First-principles data

a shorted capacitor of wurtzite Al0.67Sc0.33N (0001) between Pt(111) electrodes, 8 cation planes thick, ordered alloy with zigzag chains of the rarer cation, fcc Pt strained to fit the film, single domain, with 1/3 F added for each outermost cation at its top interface, polarized toward the top interface
functional: PBEsol on r2SCAN+rVV10 geometries
remark: not checked against measurements
Ez in the film (+z along the out-of-plane polarization): -4.1 MV/cm

shorted capacitor of (0001)-oriented wurtzite-type GaN with (001)-oriented, MoO2-terminated SrMoO3 electrodes, t = 8 cation planes, SrMoO3 (Pm-3m perovskite) strained to film, abrupt, single-domain
functional: LDA on r2SCAN+rVV10 geometries
remark: not checked against measurements; a band edge is near the Fermi level in r2SCAN+rVV10, so carriers may spill into the film
Ez in the film (+z along the out-of-plane polarization): -6.0 MV/cm

slab of Pca2_1 Hf0.5Zr0.5O2(111) in contact on both sides with the (111) surface of short-circuited iridium electrodes, 6 cation planes thick, ordered alloy, fcc Ir strained to fit the film, abrupt single-domain model, polarization counted from cubic fluorite, with 1 O added for each outermost cation at its top interface, polarized away from the top interface
functional: r2SCAN+rVV10
remark: not checked against measurements
Ez in the film (+z along the out-of-plane polarization): -6.4 MV/cm

ferroelectric Pca2_1 Hf0.5Zr0.5O2(001) film sandwiched between O-terminated RuO2(100) electrodes under short-circuit conditions, 8 cation planes thick, ordered alloy, rutile RuO2 strained to fit the film, abrupt single-domain model, polarization counted from cubic fluorite, with 1 O added for each outermost cation at its top interface, polarized toward the top interface
functional: RPBE on r2SCAN+rVV10 geometries
remark: not checked against measurements; carriers spilled into the film in r2SCAN+rVV10, so barriers and fields reflect a pinned band edge, not the interface
Ez in the film (+z along the out-of-plane polarization): 8.2 MV/cm

Mo/o-Hf0.5Zr0.5O2/Mo stack in short circuit ((001)-oriented Pca2_1 film, (110)-oriented metal), 8 cation planes thick, ordered alloy, bcc Mo strained to fit the film, abrupt single-domain model, polarization counted from cubic fluorite, with Mo in place of all the outermost cations and 1 O added for each outermost cation at its top interface, polarized toward the top interface
functional: r2SCAN+rVV10
remark: not checked against measurements
Ez in the film (+z along the out-of-plane polarization): 4.1 MV/cm

MFM capacitor at 0 V (ferroelectric: tetragonal P4mm KNbO3 (001), both electrodes: Pt (001)), 16 cation planes, NbO2/KO terminated (bottom/top), fcc Pt electrodes strained to the film, abrupt monodomain model, P pointing toward the top interface
functional: RPBE on r2SCAN+rVV10 geometries
remark: not checked against measurements; a band edge is near the Fermi level in r2SCAN+rVV10, so carriers may spill into the film
Ez in the film (+z along the out-of-plane polarization): -0.1 MV/cm

TiN/Al0.67Sc0.33N/TiN stack in short circuit ((0001)-oriented wurtzite film, Ti-terminated (111) electrodes), 8 cation planes thick, ordered alloy with zigzag chains of the rarer cation, rock-salt TiN strained to fit the film, abrupt single-domain model, with 1 N removed and 1 O added for each outermost cation at its top interface, polarized toward the top interface
functional: LDA on r2SCAN+rVV10 geometries
remark: not checked against measurements; the electrode is strained by up to 5.6%; a band edge is near the Fermi level in r2SCAN+rVV10, so carriers may spill into the film
Ez in the film (+z along the out-of-plane polarization): -2.3 MV/cm

ferroelectric Pca2_1 HfO2(001) film sandwiched between Ti-terminated TiN(111) electrodes under short-circuit conditions, 10 cation layers, rock-salt TiN strained to match the film, abrupt interfaces, single domain, polarization referenced to cubic fluorite
functional: r2SCAN+rVV10
remark: not checked against measurements
Ez in the film (+z along the out-of-plane polarization): 0.3 MV/cm

a shorted capacitor of polar (Pca21) Hf0.5Zr0.5O2 (001) between W(110) electrodes, 8 cation planes thick, ordered alloy, bcc W strained to fit the film, abrupt single-domain model, polarization counted from cubic fluorite, with Mo in place of all the outermost cations and 1 O added for each outermost cation at its top interface, polarized toward the top interface
functional: TASK on r2SCAN+rVV10 geometries
remark: not checked against measurements
Ez in the film (+z along the out-of-plane polarization): 4.3 MV/cm

shorted VN/KNbO3/VN ferroelectric capacitor (tetragonal P4mm film, all layers (001)-oriented), 16 cation planes thick, ending in NbO2 below and KO above, rock-salt VN strained to fit the film, started as one domain, polarized toward the top interface, polarity named as it started
functional: PBEsol on r2SCAN+rVV10 geometries
remark: not checked against measurements; the film split into two opposed domains, so its polarization and field are only means; carriers spilled into the film in r2SCAN+rVV10, so barriers and fields reflect a pinned band edge, not the interface; rough, as the potential in the film isn't linear
Ez in the film (+z along the out-of-plane polarization): -1.2 MV/cm

a shorted capacitor of polar (Pca21) Hf0.5Zr0.5O2 (001) between N-ended TiN(111) electrodes, 8 cation planes thick, ordered alloy, rock-salt TiN strained to fit the film, abrupt single-domain model, polarization counted from cubic fluorite, with 1/2 H added for each outermost cation at its top interface, polarized away from the top interface
functional: TASK on r2SCAN+rVV10 geometries
remark: not checked against measurements; an electrode reconstructed
Ez in the film (+z along the out-of-plane polarization): 14.1 MV/cm

parallel-plate capacitor of wurtzite-type ZnO(0001) with both Ta(110) plates grounded, N = 8 cation layers, bcc Ta electrodes in-plane strained to the film, one domain
functional: r2SCAN+rVV10
remark: not checked against measurements; an electrode reconstructed; an interface reacted; a band edge is near the Fermi level in r2SCAN+rVV10, so carriers may spill into the film
Ez in the film (+z along the out-of-plane polarization): 3.5 MV/cm

a shorted capacitor of polar (Pca21) Hf0.5Zr0.5O2 (111) between Rh(111) electrodes, 6 cation planes thick, ordered alloy, fcc Rh strained to fit the film, abrupt single-domain model, polarization counted from cubic fluorite, with 1/2 N added for each outermost cation at its top interface, polarized toward the top interface
functional: TASK on r2SCAN+rVV10 geometries
remark: not checked against measurements
Ez in the film (+z along the out-of-plane polarization): 1.7 MV/cm

a shorted capacitor of wurtzite Ga0.67Sc0.33N (0001) between Al-ended RuAl(001) electrodes, 8 cation planes thick, ordered alloy with zigzag chains of the rarer cation, CsCl-type RuAl strained to fit the film, abrupt single-domain model
functional: PBEsol on r2SCAN+rVV10 geometries
remark: not checked against measurements
Ez in the film (+z along the out-of-plane polarization): -1.1 MV/cm

short-circuited stack of SrO-terminated SrRuO3(001) bottom electrode, tetragonal P4mm BaTiO3 (001) film and Au(001) top electrode, N = 17 cation planes, TiO2 termination, cubic-perovskite SrRuO3 and fcc Au strained into registry with the film, abrupt monodomain model, P down obtained spontaneously from P up
functional: TASK on r2SCAN+rVV10 geometries
remark: not checked against measurements; sensitive to the k-mesh; a band edge is near the Fermi level in r2SCAN+rVV10, so carriers may spill into the film
Ez in the film (+z along the out-of-plane polarization): -0.1 MV/cm

MFM capacitor at 0 V (ferroelectric: tetragonal P4mm BaTiO3 (001), both electrodes: Pt (001)), 17 cation planes (BaO termination), fcc Pt in-plane strained to match the film, abrupt single-domain, top-side terminal cations entirely replaced by Ca, P down with the top interface on its tail side
functional: TASK on r2SCAN+rVV10 geometries
remark: not checked against measurements
Ez in the film (+z along the out-of-plane polarization): 0.8 MV/cm

short-circuited stack of SrO-terminated SrRuO3(001) bottom electrode, tetragonal P4mm BaTiO3 (001) film and Pd(001) top electrode, N = 17 cation planes, TiO2 termination, cubic-perovskite SrRuO3 and fcc Pd strained into registry with the film, abrupt monodomain model, P down obtained spontaneously from P up
functional: LDA on r2SCAN+rVV10 geometries
remark: not checked against measurements; sensitive to spin; a band edge is near the Fermi level in r2SCAN+rVV10, so carriers may spill into the film
Ez in the film (+z along the out-of-plane polarization): -1.1 MV/cm

Mo/o-HfO2/Mo stack in short circuit ((001)-oriented Pca2_1 film, (110)-oriented metal), 8 cation planes thick, bcc Mo strained to fit the film, abrupt single-domain model, polarization counted from cubic fluorite, with 1/2 O added and 1/2 H added for each outermost cation at its top interface, polarized toward the top interface
functional: LDA on r2SCAN+rVV10 geometries
remark: not checked against measurements
Ez in the film (+z along the out-of-plane polarization): -0.5 MV/cm

a shorted capacitor of tetragonal (P4mm) PbZr0.5Ti0.5O3 (001) between Pd(001) electrodes, 17 cation planes thick, ending in PbO, ordered alloy, fcc Pd strained to fit the film, single domain
functional: LDA on r2SCAN+rVV10 geometries
remark: not checked against measurements; an interface reacted
Ez in the film (+z along the out-of-plane polarization): 0.6 MV/cm

Cu/o-HfO2/Cu stack in short circuit ((001)-oriented Pca2_1 film, (111)-oriented metal), 8 cation layers thick, fcc Cu strained to match the film, abrupt interfaces, single domain, polarization referenced to cubic fluorite
functional: PBEsol on r2SCAN+rVV10 geometries
remark: not checked against measurements; the electrode is strained by up to 5.3%
Ez in the film (+z along the out-of-plane polarization): 3.3 MV/cm

ZrN/ZnO/ZrN stack in short circuit ((0001)-oriented wurtzite film, N-terminated (111) electrodes), 8 cation layers thick, rock-salt ZrN strained to match the film, abrupt interfaces, single domain
functional: LDA on r2SCAN+rVV10 geometries
remark: not checked against measurements; carriers spilled into the film in r2SCAN+rVV10, so barriers and fields reflect a pinned band edge, not the interface
Ez in the film (+z along the out-of-plane polarization): -6.6 MV/cm

VN/ZnO/VN stack in short circuit ((0001)-oriented wurtzite film, V-terminated (111) electrodes), 8-cation-layer monodomain film, rock-salt VN electrodes strained to match it
functional: LDA on r2SCAN+rVV10 geometries
remark: not checked against measurements; an electrode reconstructed; an interface reacted; carriers spilled into the film in r2SCAN+rVV10, so barriers and fields reflect a pinned band edge, not the interface
Ez in the film (+z along the out-of-plane polarization): 5.3 MV/cm

shorted capacitor of wurtzite Al0.67Sc0.33N (0001) on Pt(111) and under Zr-ended ZrN(111), 8 cation planes thick, ordered alloy with zigzag chains of the rarer cation, fcc Pt and rock-salt ZrN strained to fit the film, abrupt single-domain model, polarized toward the top interface
functional: PBEsol on r2SCAN+rVV10 geometries
remark: not checked against measurements; a band edge may be pinned at the Fermi level
Ez in the film (+z along the out-of-plane polarization): -6.7 MV/cm

a shorted capacitor of polar (Pca21) Hf0.5Zr0.5O2 (001) between B-ended TiB2(0001) electrodes, 8 cation planes thick, ordered alloy, AlB2-type TiB2 strained to fit the film, abrupt single-domain model, polarization counted from cubic fluorite
functional: TASK on r2SCAN+rVV10 geometries
remark: not checked against measurements
Ez in the film (+z along the out-of-plane polarization): 6.3 MV/cm